1. ordered Ga₀.₈₇₅Al₀.₁₂₅Sb (F-43m), conduction-band electrons: HSE06+SOC S at carrier concentration 1e+18 cm⁻³ and T = 600 K -439 μV/K, S at carrier concentration 1e+19 cm⁻³ and T = 600 K -273 μV/K, S at carrier concentration 1e+20 cm⁻³ and T = 600 K -129 μV/K
2. ZnSe₂O₅ (Pbcn): r²SCAN (remark: without LO-TO splitting) maximum zone-center phonon frequency (no LO-TO splitting) 895 cm⁻¹
3. Ba2YAlO5 (P21/c), at 600 K: r²SCAN upper cut-off frequency enclosing 50% of the integrated spectral thermal conductivity κ(ω) 44 cm⁻¹, upper cut-off frequency enclosing 90% of the integrated spectral thermal conductivity κ(ω) 347 cm⁻¹
4. TiV(PO₄)₃ (R3c): r²SCAN (remark: has imaginary modes) clamped-ion dielectric permittivity ε(∞) 4.60, optical index n 2.14, optical birefringence 0.110, normal-incidence reflectance below the band gap 0.132, optical polarizability 29.0 Å³ per formula unit, ω_LO,max 1266 cm⁻¹
5. ordered MoSe₁.₅S₀.₅ (P3m1): r2SCAN and r2SCAN+rVV10 static dielectric constant ε_0 13.0
6. PtCrSbO₆ (P4₂nm): r2SCAN+U (remark: without LO-TO splitting) maximum zone-center phonon frequency (no LO-TO splitting) 790 cm⁻¹
7. Zn3BeSe4 (I-42m), holes: r2SCAN+SOC peak relaxation-time-normalized power factor at 600 K with S at least 100 μV K⁻¹ in absolute value 26 ×10¹⁰ W/(m K² s)
8. Cu₂CdSnSeS₃ (Cm), conduction-band electrons: HSE06+SOC peak τ-scaled power factor σS²/τ at 300 K 1.4 ×10¹⁰ W/(m K² s), peak τ-scaled power factor σS²/τ at 600 K 3.9 ×10¹⁰ W/(m K² s), peak τ-scaled power factor σS²/τ at 900 K 7.8 ×10¹⁰ W/(m K² s)